DFT results

Q: What does transition-state theory on optB88-vdW//r²SCAN+rVV10 give for the reaction WCl5 → WCl4* + Cl* at a full inhibitor layer of acetic acid (bound by AcOH → C2H3O2* + ½ H2; 7.4 per nm²), less one molecule per cell, on clean W(110) (1.48 nm² cell, gas at 10 Pa) (remark: not checked against measurements; each molecule is taken to wait as the bound ion; the adsorbed precursor is ionized, so this holds only at about one per cell; the inhibitors move aside, over an unknown barrier; with estimated vibrations)?
A: The log k (base 10, k in s⁻¹) for the surface reaction from the adsorbed state at 400 °C is -3.2.

Q: What does transition-state theory on optB88-vdW//r²SCAN+rVV10 give for the reaction O-H* + Ru(acac)2(CO)2 → O-Ru(acac)(CO)2* + Hacac (Ru(acac)2(CO)2 = bis(acetylacetonato)dicarbonylruthenium) at a full inhibitor layer of bis(dimethylamino)dimethylsilane (bound by SiMe2(NMe2)2 + H* → SiC4H12N* + C2H7N; 2.1 per nm²) on amorphous SiO2 surface bearing 4.1 OH groups per nm² (1.45 nm² cell, gas at 10 Pa) (remark: not checked against measurements; a structure isn't fully relaxed; from a constrained structure, not a true saddle; one patch of a glass that a learned potential made; the slab has a lower form; the top may be a constrained point on the way into the layer; with estimated vibrations)?
A: The log k (base 10, k in s⁻¹) for the surface reaction from the adsorbed state at 250 °C is -11.8.

Q: What does transition-state theory on ωB97M-V//r²SCAN+rVV10 give for the reaction Ru(tmm)(CO)3 → Ru(tmm)(CO)2* + CO (Ru(tmm)(CO)3 = tricarbonyl(trimethylenemethane)ruthenium) at a full inhibitor layer of methanesulfonic acid (bound by MeSO3H + NH2* → CH3SO3* + NH3; 3.4 per nm²), less one molecule per cell, on amorphous Si3N4 surface with 4.3 NH2 nm⁻² and 4.3 NH nm⁻² (1.16 nm² cell, gas at 10 Pa) (remark: not checked against measurements; an unconfirmed saddle; its edge-sharing tetrahedra may be unusually reactive; one patch of a glass that a learned potential made; the slab has a lower form; with estimated vibrations)?
A: The log k (base 10, k in s⁻¹) for the surface reaction from the adsorbed state at 250 °C is -3.3.

Task: estimate the transition-state theory on HSE06-D3(BJ)//r²SCAN+rVV10 result for the reaction Ta(NMe2)5 → Ta(NMe2)4* + NMe2* (Ta(NMe2)5 = pentakis(dimethylamido)tantalum) on amorphous Al2O3 surface bearing 7.2 OH groups per nm² (1.11 nm² cell, gas at 10 Pa) (remark: r2SCAN+rVV10 missed its lab check on sticking probabilities; a higher saddle may lie on the way; a lower path may exist; crowded by its periodic images; includes a rearrangement of the surface; one patch of a glass that a learned potential made; other bonds change too; the slab has a lower form; with estimated vibrations).
Answer: log k (base 10, k in s⁻¹) for the surface reaction from the adsorbed state at 250 °C -14.0

Task: estimate the transition-state theory on rev-vdW-DF2//r²SCAN+rVV10 result for the reaction RuO4 → RuO4* (between the inhibitors) at a full inhibitor layer of CF3COOH (bound by CF3COOH → C2O2F3* + ½ H2; 6.3 per nm²) on clean Ru(0001) (1.57 nm² cell, gas at 10 Pa) (remark: not checked against measurements; from a constrained structure, not a true saddle; the inhibitors move aside, over an unknown barrier; the top may be a constrained point on the way into the layer; with estimated vibrations).
Answer: log k (base 10, k in s⁻¹) for the surface reaction from the adsorbed state at 250 °C -18.6

Task: estimate the transition-state theory on rev-vdW-DF2//r²SCAN+rVV10 result for the reaction [C4H9S]* + Hf(NEtMe)4 → NEtMe* + [C4H9S]Hf(NEtMe)3 (Hf(NEtMe)4 = tetrakis(ethylmethylamido)hafnium) at a full inhibitor layer of butanethiol (bound by BuSH + OH* → C4H9S* + H2O; 3.3 per nm²), less one molecule per cell, on amorphous HfO2 surface bearing 6.7 OH groups per nm² (1.19 nm² cell, gas at 10 Pa) (remark: not checked against measurements; an unconfirmed saddle; one patch of a glass that a learned potential made; with estimated vibrations).
Answer: log k (base 10, k in s⁻¹) for the surface reaction from the adsorbed state at 250 °C -4.4

Task: estimate the transition-state theory on rev-vdW-DF2//r²SCAN+rVV10 result for the reaction [C5H7O2]* + Mo(PhEt)2 → [C5H7O2]Mo(PhEt)* + PhEt (Mo(PhEt)2 = bis(ethylbenzene)molybdenum) at a full inhibitor layer of acetylacetone (enol) (bound by Hacac → C5H7O2* + ½ H2; 3.4 per nm²), less one molecule per cell, on bare TiN(100) surface (1.78 nm² cell, gas at 10 Pa) (remark: not checked against measurements; from a constrained structure, not a true saddle; its electronic state is in doubt; with estimated vibrations).
Answer: log k (base 10, k in s⁻¹) for the surface reaction from the adsorbed state at 250 °C -16.6

Task: estimate the transition-state theory on optB88-vdW//r²SCAN+rVV10 result for the reaction benzotriazole → C6H5N3* (with its ring open) on clean Cu(111) (0.88 nm² cell, gas at 10 Pa) (remark: r2SCAN+rVV10 missed its lab check on sticking probabilities; with estimated vibrations).
Answer: log k (base 10, k in s⁻¹) for the surface reaction from the adsorbed state at 250 °C 4.3

Q: What does transition-state theory on rev-vdW-DF2//r²SCAN+rVV10 give for the reaction [O]* + MoCp2H2 → H* + [O]MoH(C5H5)2 (MoCp2H2 = bis(cyclopentadienyl)dihydridomolybdenum) at a full inhibitor layer of acetic acid (bound by AcOH → C2H3O* + O* + ½ H2; 3.9 per nm²), less one molecule per cell, on clean Mo(110) (1.54 nm² cell, gas at 10 Pa) (remark: not checked against measurements; a spectator ligand has slipped on or left its metal; from a constrained structure, not a true saddle; with estimated vibrations)?
A: The log k (base 10, k in s⁻¹) for the surface reaction from the adsorbed state at 250 °C is 9.7.